Computed values

We ran r2SCAN+U on MnFrF₄ (P4/n, #85) and found that its ⟨V_Bader⟩(Fr) is 36.5 Å³, its ⟨V_Bader⟩(Mn) is 7.8 Å³ and its ⟨V_Bader⟩(F) is 14.9 Å³.
We ran r2SCAN meta-GGA on In₂CuLa₈ (C2/m, #12) and found that its EFG tensor eigenvalue V_zz for Cu is 3.81 ×10²¹ V/m², its asymmetry parameter of the electric field gradient at Cu is 0.27, its abs(C_Q) for Cu is 20.2 MHz, its maximum copper nuclear quadrupole resonance (NQR) frequency is 10.2 MHz, its EFG tensor eigenvalue V_zz for In is -5.96 ×10²¹ V/m² and its asymmetry parameter of the electric field gradient at In is 0.84.
We ran r2SCAN meta-GGA on AuRuY₂C (P4/mmm, #123) (remark: metallic, and in good metals electrons carry most of the heat) and found that its K/μ is 2.11, its speed of longitudinal sound waves is 4.92 km s⁻¹, its transverse wave speed c_T is 2.65 km s⁻¹, its average speed of sound is 2.96 km s⁻¹, its T_Debye is 329 K and its amorphous limit of the lattice thermal conductivity is 0.80 W/(m·K).
We ran r2SCAN+rVV10 on CsNaHgTe2 (I-4m2) and found that its ⟨V_Bader⟩(Cs) is 40.3 Å³, its ⟨V_Bader⟩(Na) is 9.3 Å³, its ⟨V_Bader⟩(Hg) is 31.0 Å³ and its ⟨V_Bader⟩(Te) is 47.9 Å³.
When VAg₂F₈ (C2/m, #12) is calculated with HSE06 hybrid DFT, the calculated energy gap for one spin direction is 2.08 eV.
When AlZnAg₅ (Cmcm, #63) is calculated with r2SCAN meta-GGA, the reflectivity at 450 nm is 67 %, the reflectivity at 550 nm is 73 %, the reflectivity at 633 nm is 73 % and the reflectivity at 650 nm is 73 %.
When Tl₂SiSeS₂ (P-1, #2) is calculated with r2SCAN+rVV10, the 6s-projected electron count per Tl site in the occupied bands is 1.9, the occupied Tl 6s band centre relative to the VBM is -4.20 eV, the 6p-projected electron count per Tl site in the occupied bands is 0.9, the 3p-projected electron count per Si site in the occupied bands is 2.2, the 4p-projected electron count per Se site in the occupied bands is 4.5 and the occupied Se 4p band centre relative to the VBM is -1.92 eV.
When MoWVTi (F-43m, #216) is calculated with r2SCAN meta-GGA, the net magnetic moment μ is 0.00 μB/atom.
When SnIn₄Mg₃ (C2/m, #12) is calculated with r2SCAN meta-GGA, the cell volume per atom is 25.2 Å^3/atom.
When AlZr₂Sc₃ (Cmmm, #65) is calculated with r2SCAN meta-GGA, the elastic stiffness C44 is 53.9 GPa, the elastic stiffness C55 is 62.6 GPa and the elastic stiffness C66 is 67.4 GPa.
We ran r2SCAN meta-GGA on Sn₆Ti₁₀B (P-31m, #162) and found that its ⟨V_Bader⟩(Ti) is 12.3 Å³, its ⟨V_Bader⟩(Sn) is 27.7 Å³ and its ⟨V_Bader⟩(B) is 16.6 Å³.
When PtMgTe₂ (Immm, #71) is calculated with r2SCAN+rVV10 (remark: metallic, and in good metals electrons carry most of the heat), the K/μ is 1.46, the speed of longitudinal sound waves is 2.79 km s⁻¹, the transverse wave speed c_T is 1.67 km s⁻¹, the average speed of sound is 1.84 km s⁻¹, the T_Debye is 183 K and the amorphous limit of the lattice thermal conductivity is 0.38 W/(m·K).